Calculated properties

r²SCAN predicts that an O atom (bonded to 2 In, 1 Ga and 1 Zn; 2.76 Å from the defect) at an O vacancy holding two H (charge +2; as one H on metal and a hydroxyl; the missing O was bonded to 1 In, 1 Ga and 1 Zn; nearest metals Ga at 1.7 Å, In at 2.3 Å, Zn at 2.4 Å, In at 3.3 Å and Zn at 3.4 Å) in amorphous In-Ga-Zn oxide (In:Ga:Zn = 2:1:2) (remark: such values missed their lab check; a learned potential made the glass) has a ¹⁷O C_Q of 4.43 MHz and a quadrupolar asymmetry of 0.36.
HSE06 on r2SCAN geometries predicts that an O atom (bonded to 1 In, 1 Ga and 2 Zn; 3.40 Å from the defect) at interstitial H (charge -1; as H on metal; nearest metals In at 1.8 Å, In at 1.9 Å, Zn at 2.7 Å, Zn at 3.0 Å and In at 3.2 Å) in amorphous In-Ga-Zn oxide (In:Ga:Zn = 2:1:1) (remark: such values missed their lab check; a learned potential made the glass; usually not the lowest form at this charge) has a ¹⁷O C_Q of 3.81 MHz.
LAK on r2SCAN geometries gives an O atom (bonded to 1 Ga and 3 Zn; 3.59 Å from the defect) at interstitial H (charge -1; as H on metal; nearest metals Ga at 1.5 Å, Ga at 2.6 Å, Zn at 2.9 Å, Zn at 3.0 Å and Ga at 3.1 Å) in amorphous Ga-Zn-O with Ga:Zn = 1:2 (remark: such values missed their lab check; a learned potential made the glass; usually not the lowest form at this charge; includes a lasting rearrangement of the glass) a ¹⁷O C_Q of -2.44 MHz.
HSE06 on r2SCAN geometries gives an O atom (bonded to 3 Ga and 1 Zn; to 2 Ga and 1 Zn without the defect; 3.62 Å from the defect) at interstitial H (charge -1; as a hydroxyl; nearest metals Ga at 2.5 Å, Zn at 2.5 Å, Ga at 2.5 Å, Ga at 2.7 Å and Ga at 2.8 Å) in amorphous Ga-Zn oxide (Ga:Zn = 2:1) (remark: such values missed their lab check; a learned potential made the glass; metals trap two of the electrons; the sign means little, as η is near 1) a ¹⁷O C_Q of 3.98 MHz.